DFT results

We ran DFT (PBEsol) on monoclinic ordered Cs₂PtSTe₀.₅Se₀.₅ (Cm, monoclinic) (remark: doubtful) and found that its average electronic part of the relative permittivity is 6.426 and its polarization-averaged long-wavelength refractive index is 2.535.

When rock-salt YSb (Fm3̄m, cubic) is calculated with PET-OMAD-S (machine-learned potential), the Poisson's ratio (Hill) is 0.279, the polycrystalline P-wave velocity is 4.335 km s⁻¹, the transverse elastic wave velocity in the polycrystal is 2.401 km s⁻¹ and the Θ_D (elastic) is 260.4 K.

When cubic Ni₇Cu (Fm3̄m, cubic) is calculated with DFT (r2SCAN), the DOS near E_F (about ±0.2 eV) is 1.093 states/eV per atom, the electron spin polarization in an energy window around E_F is -75.83 % and the maximum site-projected spin moment is 0.780 μB.

When RhCo3Pt2 (P2/m) is calculated with AM05 (remark: doubtful: it includes the strain energy of another functional's geometry), the E_f is 0.0 eV atom⁻¹.